[DFT-HSE06] Al8N2P4SbAs (space group Amm2), [001] axis strained uniaxially by -0.75%: theoretical band gap = 0.00 eV
[r²SCAN+D3(BJ)] C14H18Ag2Cl4N2 (space group C2/m), (001)-plane biaxial strain: +3%, cell clamped out of plane: theoretical band gap = 0.79 eV
[DFT-PBEsol] W6Cu7 (space group R-3m), +2% uniaxial strain along [1-100]: theoretical band gap = 0.00 eV
[DFT-PBEsol] Y2Pt6Al (space group C2/m), under biaxial strain of +1.5% in the (001) plane: theoretical band gap = 0.00 eV
[PBEsol+U] copper aluminium disulphide (space group R-3m): theoretical band gap = 1.66 eV; vs measured: CuAlS2 (chalcopyrite, I-42d): band gap 3.5 eV
[r²SCAN-L] Mn5Pb2Al (space group I4/mmm): theoretical band gap = 0.00 eV
[LAK] Ca4MgTe5 (space group R-3m): theoretical band gap = 2.11 eV
[DFT-HSE06] Ba5P2OSe (space group P4/mmm): theoretical band gap = 1.30 eV
[TPSSh] cubic double perovskite strontium aluminum tantalate: theoretical band gap = 4.59 eV
[vdW-DF-C09] Sc2RuAu (space group Fm-3m): theoretical band gap = 0.00 eV
[DFT-HSE06] Ti3ZrC3 (space group Cmcm): theoretical band gap = 0.00 eV
[r²SCAN-L] HfPd2Se6 (space group C2/m) (remark: doubtful: the gap is so narrow that the bands may be crossed or inverted): theoretical band gap = 0.04 eV